GdIr2Si2 (space group I4/mmm), Zn substituting for Si, 1 in 10 by HSE06 (remark: not the ground state) → DOS within ~0.4 eV of EF 0.240 states/eV per atom, spin polarisation in the vicinity of the Fermi level 0.09 %, total spin magnetic moment of the cell 35.22 μ_B, maximum site-projected spin moment 7.078 μ_B
Ba2Pt5Si (space group I4mm, no. 107) by MS1 → DOS within ~0.4 eV of EF 0.363 states/eV per atom
La2Au3AgAl4 (space group C222, no. 21), In_Al defect (site 2 of 3), 1/12 substitution by r²SCAN+SOC → DOS within ~0.4 eV of EF 0.490 states/eV per atom
filled skutterudite BaFe4Sb12, V_Sb^0 defect, simulation box of 34 atoms by r²SCAN (remark: doubtful) → DOS within ~0.4 eV of EF 0.456 states/eV per atom, spin polarisation in the vicinity of the Fermi level -11.29 %, total spin magnetic moment of the cell 5.731 μ_B, maximum site-projected spin moment 2.369 μ_B
Mg2InBi (space group Pmmn, no. 59), Hg_In defect, 1/8 substitution by HSE06 → DOS within ~0.4 eV of EF 0.400 states/eV per atom
CaAl4 (space group I4/mmm), La substituting for Ca, 1 in 9 by r²SCAN → DOS within ~0.4 eV of EF 0.321 states/eV per atom
MgIrO4 (space group Pnc2, no. 30), S_O defect (next to 2 Ir and 1 Mg), 1/16 substitution by GAM → DOS within ~0.4 eV of EF 0.675 states/eV per atom
LaYMn2Al6 (space group Fm-3m, no. 225) by PBEsol → DOS within ~0.4 eV of EF 0.387 states/eV per atom, GH 53.03 GPa, Young's modulus E in the Hill approximation 133.7 GPa, highest Gamma-point phonon wavenumber of the calculated cell 513.4 cm⁻¹, ΔE_mix vs. Pm-3m LaMnAl3 and Pm-3m YMnAl3 2.569 meV/atom, polycrystalline Poisson's ratio ν (Hill average) 0.260
CoCuO3 (space group R-3, no. 148) by r²SCAN → DOS within ~0.4 eV of EF 0.790 states/eV per atom
VPd5As (space group P4/mmm, no. 123) by PBEsol → DOS within ~0.4 eV of EF 0.777 states/eV per atom, spin polarisation in the vicinity of the Fermi level 62.27 %, maximum site-projected spin moment 1.632 μ_B
BaPd6Si4 (space group P-6m2), neutral Si vacancy (9-fold site), 33-atom cell by r²SCAN+D3(BJ)+SOC → DOS within ~0.4 eV of EF 0.369 states/eV per atom
Ta3W4Cr (space group P4/mmm) by rSCAN → DOS within ~0.4 eV of EF 0.552 states/eV per atom
ZrNbGe2Sb2 (space group P4mm), neutral C interstitial, 24-atom cell by rev-vdW-DF2 → DOS within ~0.4 eV of EF 0.352 states/eV per atom
Ti2VMo5N4 (space group Pmm2, no. 25), N_i^0 defect, simulation box of 24 atoms by PBEsol → DOS within ~0.4 eV of EF 0.529 states/eV per atom
Ti6Ga2C (space group P4/mmm, no. 123), V_Ti^0 defect (12-fold site), simulation box of 36 atoms by LDA → DOS within ~0.4 eV of EF 1.001 states/eV per atom
InBi (space group Cmce, no. 64) by HSEsol → DOS within ~0.4 eV of EF 0.502 states/eV per atom